Computed values

Formula  Space group  observed  Theory  Remark  net spin moment [μB/atom]
hexagonal Mn3Ge  P63/mmc  Mn3Ge (D0_22, I4/mmm): saturation moment per atom 0.23 μB (298 K, composition Mn3.4Ge)  r2SCAN  -  0.66
ilmenite FeTiO3  R-3  -  MS2  -  0.00
Zr2Ga  I4/mcm  -  HSE06  -  0.00
brown phase BaNd2CuO5  -  -  HSE06  4f moments left out  0.11
monoclinic CoPS3  C2/m  -  revPBE  it relaxed far from the starting structure; in its own antiferromagnetic order  0.00
MnSn2  I4/mcm  -  vdW-DF3-opt2  in its own antiferromagnetic order  0.00
L12 LuPt3  Pm-3m  -  optB86b-vdW  -  0.00
trigonal MnBr2  P-3m1  -  SCAN  in its own antiferromagnetic order  0.00